Computed values

According to DD-PBE0, interstitial H in amorphous In-Ga-Zn oxide (In:Ga:Zn = 4:1:1) (174-atom sample no. 3) (remark: a learned potential made the glass; the activation energy is too high, to judge by measurements) has a percolation threshold energy for long-range hopping above the most stable site, charge state +1 of 1.35 eV.

At the DFT (r2SCAN) level, interstitial H in amorphous Ga-Zn-O with an Ga/Zn atomic ratio of 1/5 (independent structural model 2 with 150 atoms) (remark: a learned potential made the glass; the activation energy is too high, to judge by measurements) shows a percolation threshold energy for long-range hopping above the most stable site, charge state +1 of 1.29 eV.

According to HISS, interstitial hydrogen in amorphous InGaZnO$_4$ quenched at 270 K/ps (independent structural model 4 with 168 atoms) (remark: a learned potential made the glass; the activation energy is too high, to judge by measurements) has a percolation threshold energy for long-range hopping above the most stable site, charge state +1 of 1.56 eV.

At the DFT (r2SCAN) level, a-In-Ga-Zn-O (In:Ga:Zn = 2:1:2) containing an H_i defect (independent structural model 1 with 161 atoms) (remark: a learned potential made the glass; the activation energy is too high, to judge by measurements) shows a percolation threshold energy for long-range hopping above the most stable site, charge state +1 of 1.25 eV.

According to DFT (r2SCAN), a-In-Ga-Zn-O (In:Ga:Zn = 1:3:6) containing an H_i defect (independent structural model 8 with 154 atoms) (remark: a learned potential made the glass; the activation energy is too high, to judge by measurements) has a percolation threshold energy for long-range hopping above the most stable site, charge state +1 of 1.26 eV.

At the hybrid DFT (HSE06) level, interstitial H in amorphous Ga-Zn-O with an Ga/Zn atomic ratio of 5/1 (independent structural model 1 with 174 atoms) (remark: a learned potential made the glass; the activation energy is too high, to judge by measurements) shows a percolation threshold energy for long-range hopping above the most stable site, charge state +1 of 1.41 eV.

According to hybrid DFT (HSE06), oxygen vacancy in amorphous In–Ga–Zn–O (In:Ga:Zn = 5:1:6) (independent structural model 1 with 162 atoms) (remark: a learned potential made the glass; not checked against measurements; the highest saddle's energy is only estimated) has a percolation threshold energy for long-range hopping above the most stable site, charge state +2 of 1.22 eV.

According to DD-PBE0, an O vacancy in amorphous In-Ga oxide (In:Ga = 2:1) (180-atom sample no. 8) (remark: a learned potential made the glass; not checked against measurements; the highest saddle's energy is only estimated) has a percolation threshold energy for long-range hopping above the most stable site, charge state +2 of 1.29 eV.

According to hybrid DFT (HSE06), interstitial H in amorphous In-Zn-O with an In/Zn atomic ratio of 1/1 (average over samples) (remark: a learned potential made the glass; the activation energy is too high, to judge by measurements) has a percolation threshold energy for long-range hopping above the most stable site, charge state +1 of 1.25 eV.

According to DFT (r2SCAN), a-In-Ga-Zn-O (In:Ga:Zn = 1:2:1) containing an H_i defect (independent structural model 5 with 171 atoms) (remark: a learned potential made the glass; the activation energy is too high, to judge by measurements) has a percolation threshold energy for long-range hopping above the most stable site, charge state +1 of 1.12 eV.

At the DFT (r2SCAN) level, amorphous Ga$_2$O$_3$ containing an H_i defect (independent structural model 5 with 180 atoms) (remark: a learned potential made the glass; the activation energy is too high, to judge by measurements) shows a percolation threshold energy for long-range hopping above the most stable site, charge state +1 of 1.41 eV.

At the DD-PBE0 level, V_O in a-Ga-Zn-O (Ga:Zn = 1:1) (independent structural model 1 with 162 atoms) (remark: a learned potential made the glass; not checked against measurements) shows a percolation threshold energy for long-range hopping above the most stable site, charge state +2 of 1.89 eV.

At the HISS level, oxygen vacancy in amorphous In–Ga–Zn–O (In:Ga:Zn = 2:3:1) (independent structural model 7 with 174 atoms) (remark: a learned potential made the glass; not checked against measurements; a lower path may be missing) shows a percolation threshold energy for long-range hopping above the most stable site, charge state +2 of 1.61 eV.

According to HISS, interstitial H in amorphous In-Ga-Zn oxide (In:Ga:Zn = 1:3:2) (168-atom sample no. 5) (remark: a learned potential made the glass; the activation energy is too high, to judge by measurements; the highest saddle's energy is only estimated) has a percolation threshold energy for long-range hopping above the most stable site, charge state +1 of 1.56 eV.

At the hybrid DFT (HSE06) level, interstitial H in amorphous In-Zn oxide (In:Zn = 1:5) (150-atom sample no. 2) (remark: a learned potential made the glass; the activation energy is too high, to judge by measurements) shows a percolation threshold energy for long-range hopping above the most stable site, charge state +1 of 1.30 eV.

At the hybrid DFT (HSE06) level, oxygen vacancy in amorphous In$_2$O$_3$ (independent structural model 4 with 180 atoms) (remark: a learned potential made the glass; not checked against measurements; the highest saddle's energy is only estimated) shows a percolation threshold energy for long-range hopping above the most stable site, charge state +2 of 1.18 eV.

At the DFT (r2SCAN) level, an O vacancy in amorphous In-Ga-Zn oxide (In:Ga:Zn = 3:1:1) (168-atom sample no. 1) (remark: a learned potential made the glass; not checked against measurements) shows a percolation threshold energy for long-range hopping above the most stable site, charge state +2 of 1.37 eV.

At the DFT (r2SCAN) level, V_O in a-In-Ga-O (In:Ga = 1:2) (independent structural model 2 with 180 atoms) (remark: a learned potential made the glass; not checked against measurements; corrected for the glass's own relaxation) shows a percolation threshold energy for long-range hopping above the most stable site, charge state +2 of 1.39 eV.

According to DFT (r2SCAN), interstitial H in amorphous In-Zn-O with an In/Zn atomic ratio of 1/2 (independent structural model 5 with 156 atoms) (remark: a learned potential made the glass; the activation energy is too high, to judge by measurements) has a percolation threshold energy for long-range hopping above the most stable site, charge state +1 of 1.34 eV.

According to DFT (r2SCAN), interstitial H in amorphous In-Ga-O with an In/Ga atomic ratio of 1/5 (independent structural model 5 with 180 atoms) (remark: a learned potential made the glass; the activation energy is too high, to judge by measurements) has a percolation threshold energy for long-range hopping above the most stable site, charge state +1 of 1.30 eV.

According to DFT (r2SCAN), oxygen vacancy in amorphous In–Ga–Zn–O (In:Ga:Zn = 4:2:3) (independent structural model 2 with 168 atoms) (remark: a learned potential made the glass; not checked against measurements) has a percolation threshold energy for long-range hopping above the most stable site, charge state +2 of 1.14 eV.

At the HISS level, interstitial H in amorphous In-Ga-Zn oxide (In:Ga:Zn = 1:4:1) (174-atom sample no. 2) (remark: a learned potential made the glass; the activation energy is too high, to judge by measurements) shows a percolation threshold energy for long-range hopping above the most stable site, charge state +1 of 1.65 eV.

According to HSE06 (relaxed in HSE06), an O vacancy in amorphous In-Ga-Zn oxide (In:Ga:Zn = 1:1:4) (mean over samples) (remark: a learned potential made the glass; not checked against measurements) has a percolation threshold energy for long-range hopping above the most stable site, charge state +2 of 1.58 eV.

According to DFT (r2SCAN), oxygen vacancy in amorphous In–Ga–Zn–O (In:Ga:Zn = 3:2:1) (independent structural model 4 with 174 atoms) (remark: a learned potential made the glass; not checked against measurements; corrected for the glass's own relaxation; a lower path may be missing) has a percolation threshold energy for long-range hopping above the most stable site, charge state +2 of 1.50 eV.

According to hybrid DFT (HSE06), a-In-Ga-Zn-O (In:Ga:Zn = 2:1:1) containing an H_i defect (independent structural model 4 with 171 atoms) (remark: a learned potential made the glass; the activation energy is too high, to judge by measurements) has a percolation threshold energy for long-range hopping above the most stable site, charge state +1 of 1.14 eV.

According to DD-PBE0, V_O in a-In-Ga-O (In:Ga = 3:1) (independent structural model 4 with 180 atoms) (remark: a learned potential made the glass; not checked against measurements; the highest saddle's energy is only estimated; corrected for the glass's own relaxation; a lower path may be missing) has a percolation threshold energy for long-range hopping above the most stable site, charge state +2 of 1.09 eV.

According to DFT (r2SCAN), interstitial H in amorphous In-Zn oxide (In:Zn = 2:1) (168-atom sample no. 3) (remark: a learned potential made the glass; the activation energy is too high, to judge by measurements) has a percolation threshold energy for long-range hopping above the most stable site, charge state +1 of 1.62 eV.

According to HISS, interstitial H in amorphous Ga-Zn-O with an Ga/Zn atomic ratio of 2/1 (average over samples) (remark: a learned potential made the glass; the activation energy is too high, to judge by measurements) has a percolation threshold energy for long-range hopping above the most stable site, charge state +1 of 1.50 eV.

According to HISS, a-In-Ga-Zn-O (In:Ga:Zn = 10:1:1) containing an H_i defect (independent structural model 7 with 177 atoms) (remark: a learned potential made the glass; the activation energy is too high, to judge by measurements) has a percolation threshold energy for long-range hopping above the most stable site, charge state +1 of 1.69 eV.

According to HISS, a-In-Ga-Zn-O (In:Ga:Zn = 1:1:2) containing an H_i defect (independent structural model 4 with 162 atoms) (remark: a learned potential made the glass; the activation energy is too high, to judge by measurements) has a percolation threshold energy for long-range hopping above the most stable site, charge state +1 of 1.57 eV.

At the HISS level, oxygen vacancy in amorphous In–Ga–Zn–O (In:Ga:Zn = 5:1:3) (independent structural model 3 with 168 atoms) (remark: a learned potential made the glass; not checked against measurements) shows a percolation threshold energy for long-range hopping above the most stable site, charge state +2 of 1.71 eV.